Within HSE, Ba on Hf's site next to interstitial Cu in monoclinic HfO2 (space group P21/c) (charge +1, spin 1, about C1 symmetry, nucleus: O with 1 Cu at 1.93 Å and 3 Hf at 2.12 to 2.19 Å, 1.93 Å from the atom with the most spin) is found to have a p-projected spin magnetization within the atom's PAW sphere of 0.083 electrons.
Y on Al's site next to interstitial N in wurtzite AlN (space group P63mc) (charge 0, spin 1/2, about Cs symmetry, nucleus: N with 4 Al at 1.88 to 1.91 Å, 2.79 Å from the atom with the most spin, mean of 2 alike) was studied in HSE, where its p-projected spin magnetization within the atom's PAW sphere equals 0.018 electrons.
N on O's site next to Nb on Zr's site in monoclinic ZrO2 (space group P21/c) (charge -1, spin 1/2, on the O site with 4 Zr at a mean 2.21 Å, about C1 symmetry, nucleus: N with 1 Nb at 2.04 Å and 3 Zr at 2.14 to 2.21 Å, part of the defect, 2.04 Å from the atom with the most spin) was studied in HSE, where its p-projected spin magnetization within the atom's PAW sphere equals -0.009 electrons.